First-principles data

1. α-Al2O3 [R-3c], C on O's site next to Cl on O's site, charge +1: r²SCAN net Bader charge of one aluminum atom located 1.8 Å from the centre of the defect 2.46 e, net Bader charge of one aluminum atom located 2.3 Å from the centre of the defect 2.48 e, net Bader charge of one aluminum atom located 2.4 Å from the centre of the defect 2.47 e, net Bader charge of one oxygen atom located 2.4 Å from the centre of the defect -1.65 e, ⟨q_Bader⟩ over 2 O atoms at 2.5 Å from the defect centre -1.67 e, net Bader charge of one oxygen atom located 2.6 Å from the centre of the defect -1.67 e
2. 2H-AlN, Hf substituting for Al (HfAl), charge +1, atom: Al with 4 N at 1.88 to 1.96 Å, 4.9 Å from the defect: r²SCAN net Bader charge on Al in the ground state 2.40 e, defect-induced change in the Bader charge on aluminum 0.00 e